Calculated properties

HgCd₃S₄ (space group R3m) was studied in hybrid DFT (HSE06), where its a-axis length equals 4.173 Å, its unit-cell edge length c equals 40.87 Å, its crystal density equals 5.383 g/cm³ and its avg. NN distance rNN equals 2.554 Å.

thoreaulite (SnTa₂O₆) (at 20 GPa) was studied in hybrid DFT (HSE06), where its a-axis length equals 16.35 Å, its b-axis length equals 4.670 Å, its unit-cell edge length c equals 5.040 Å, its crystal density equals 10.04 g/cm³, its avg. NN distance rNN equals 1.966 Å and its shortest Ta–X distance (X in the first shell) equals 1.878 Å.

Mo2Ru3 (space group P3m1) was studied in DFT (r2SCAN), where its a-axis length equals 2.745 Å, its unit-cell edge length c equals 22.09 Å, its crystal density equals 11.40 g/cm³, its avg. NN distance rNN equals 2.682 Å, its shortest Ru–X distance (X in the first shell) equals 2.648 Å and its maximum distance from Ru to its first-shell neighbors equals 2.745 Å.

Within DFT (r2SCAN), tetragonal dimolybdenum boride (space group I4/mcm) is found to have an a-axis length of 5.546 Å, a unit-cell edge length c of 4.753 Å, a crystal density of 9.209 g/cm³, an avg. NN distance rNN of 2.377 Å, a shortest Mo–X distance (X in the first shell) of 2.378 Å and a maximum distance from Mo to its first-shell neighbors of 3.031 Å. In experiments on Mo2B (I4/mcm), a = 5.543 Å (tetragonal) and the density is 9.3 g/cm³.

Within r2SCAN+D3(BJ), NbTaS₄ (space group P-3m1) (-1% biaxial strain in the (0001) plane) is found to have an a-axis length of 3.292 Å, a unit-cell edge length c of 24.11 Å, a crystal density of 5.899 g/cm³, an avg. NN distance rNN of 2.460 Å, a shortest Ta–X distance (X in the first shell) of 2.458 Å and a maximum distance from Ta to its first-shell neighbors of 2.460 Å.

Al₄Ga₃Ba₂Ge (space group P-4m2) (+1.5% biaxial strain in the (001) plane) was studied in DFT (r2SCAN), where its a-axis length equals 4.666 Å, its unit-cell edge length c equals 10.66 Å, its crystal density equals 4.751 g/cm³, its avg. NN distance rNN equals 2.835 Å, its shortest Ga–X distance (X in the first shell) equals 2.635 Å and its maximum distance from Ga to its first-shell neighbors equals 2.714 Å.

InBi₂O₄F (space group C2/m) (-1.6% biaxial strain in the (001) plane) was studied in DFT (r2SCAN), where its a-axis length equals 10.47 Å, its b-axis length equals 3.371 Å, its unit-cell edge length c equals 6.838 Å, its crystal density equals 9.263 g/cm³, its avg. NN distance rNN equals 2.263 Å and its shortest O–X distance (X in the first shell) equals 2.207 Å.

Ti₂KCsO₁₂I₂ (space group C2) (+2.4% biaxial strain in the (001) plane) was studied in hybrid DFT (HSE06), where its a-axis length equals 14.22 Å, its b-axis length equals 9.164 Å, its unit-cell edge length c equals 5.089 Å, its crystal density equals 3.886 g/cm³, its avg. NN distance rNN equals 2.000 Å and its shortest K–X distance (X in the first shell) equals 2.927 Å.

ZnHg₂Te₃ (space group P-3m1) was studied in DFT (r2SCAN), where its a-axis length equals 4.213 Å, its unit-cell edge length c equals 10.40 Å, its crystal density equals 8.820 g/cm³ and its avg. NN distance rNN equals 2.950 Å.

CoTiGe (space group P-62m) was studied in DFT-PBEsol, where its a-axis length equals 6.087 Å, its unit-cell edge length c equals 3.719 Å, its crystal density equals 7.491 g/cm³, its avg. NN distance rNN equals 2.438 Å and its shortest Co–X distance (X any atom) equals 2.359 Å. Experimentally, it has a = 6.222, c = 3.728 Å (Fe2P type).

Within DFT-PBEsol, Al₃Ga₅N₅As₃ (space group Pm) is found to have an a-axis length of 7.379 Å, a b-axis length of 3.324 Å, a unit-cell edge length c of 9.852 Å, a crystal density of 4.979 g/cm³, an avg. NN distance rNN of 1.930 Å and an angle β between the conventional lattice vectors a and c of 91.41 deg.

Within DFT-PBEsol, Ga₂Ir₃Fe (space group P4/mmm) is found to have an a-axis length of 2.996 Å, a unit-cell edge length c of 9.042 Å, a crystal density of 15.80 g/cm³, an avg. NN distance rNN of 2.589 Å, a shortest Ir–X distance (X in the first shell) of 2.577 Å and a maximum distance from Ir to its first-shell neighbors of 2.619 Å.